DFT results

Task: estimate the hybrid DFT (HSE06) result for Al₄CO₄ (space group Cmc2₁, #36) ([010] axis strained by +2%, remaining dimensions unchanged).
Answer: calculated band gap 5.17 eV

Q: What does DFT (r2SCAN) give for Mo₃TiC₄ (space group Cmmm, #65) (in the unit cell of Nb₃TiC₄)?
A: The density of states within about 0.2 eV of the Fermi level is 0.548 states/eV per atom.

Task: estimate the DFT (r2SCAN) result for LaSnSiSb (space group Pmmm, #47).
Answer: volume 25.5 Å³/atom

Q: What does r²SCAN+D3(BJ)-ATM give for Cu₄SnGeS₆ (space group Cm, #8)?
A: The formation energy is -0.47 eV/atom.

Q: What does hybrid DFT (HSE06) give for WRuNi₂ (space group I4/mmm, #139)?
A: The calculated band gap is 0.00 eV.

Task: estimate the SevenNet-l3i5 (machine-learned potential) result for Mg₃Sc₄Ru (space group P4/mmm, #123).
Answer: shear modulus (Hill average) 22.10 GPa, Young's modulus (Hill average) 58.46 GPa, elastic constant C11 97.42 GPa, elastic constant C12 48.66 GPa, elastic constant C13 47.98 GPa and elastic constant C33 50.72 GPa

Q: What does MACE-MPA-0 (machine-learned potential) give for Rb₂SCl₄IBr (space group I4mm, #107) (remark: without LO-TO splitting)?
A: The highest zone-center phonon frequency is 296 cm-1.

Q: What does rev-vdW-DF2 give for SiTe (space group Cmc2₁, #36) (-1% biaxial strain parallel to (010)) (remark: without LO-TO splitting)?
A: The highest zone-center phonon frequency is 504 cm-1.